{"compound": "tetragonal yttrium oxychloride", "system": "under biaxial strain of +4.5% in the (110) plane, other dimensions fixed", "method": "HSE06@PBE", "theoretical energy band gap [eV]": 6.44}